| Compound | Case | Method | Remark | Charge state of lowest formation energy for EF at the WSe2 monolayer VBM [e] | net charge of the most stable defect state when the Fermi level is aligned with the CBM of the WSe2 monolayer [e] |
|---|---|---|---|---|---|
| O vacancy near the interface of a-Al2O3 on ML WSe2 | d = 5.5 Å from interface 2 into a-Al2O3, local coordination 3 × Al | HISS | one site in one model; shallow levels aren't counted; includes a wider rearrangement of the stack; a lower structure may be missing | 2 | 0.00 |
| interstitial H near the interface of h-BN on monolayer WSe2 | 0.5 Å into the monolayer WSe2 from interface 2, bonded to 1 N at charge +1, bonded to 1 B at charge -1 | HISS | one site in one model; shallow levels aren't counted; includes a wider rearrangement of the stack | 1 | -1 |